Simulation summary

Calculations on [Hf(C2H4NO2)(C2H5NO2)(OH)(H2O)3]2+ in water (pentagonal bipyramidal, singlet, ligand bound by 1 amine N and 2 carboxyl O, protonated at amine N; ligand, in any protonation state: glycinate) with B3LYP-D4/C-PCM with no outer waters yield a highest ν_harm of 3900 cm-1.
Calculations on the water-solvated [RuO2(H2PO4)(OH)(H2O)] complex (trigonal bipyramidal, singlet, ligand bound by 1 phosphoryl O, protonated at phosphoryl O ×2; ligand, in any protonation state: phosphate) with B3LYP-D4/C-PCM with no outer waters (remark: a closed shell was kept, though an open one is lower) yield a highest ν_harm of 3772 cm-1.
Calculations on the water-solvated [Hf(C5H9NO2)(OH)4(H2O)] complex (octahedral, singlet, ligand bound by 1 carboxyl O, protonated at amine N; ligand, in any protonation state: L-prolinate) with B3LYP-D4/C-PCM with no outer waters yield a highest ν_harm of 3857 cm-1.
Calculations on aqueous [Sn(H3SiO4)2(H2O)2] (seesaw, singlet, ligand bound by 2 O, protonated at O ×6; ligand, in any protonation state: silicate) with B3LYP-D4/C-PCM with no outer waters yield a highest ν_harm of 3824 cm-1.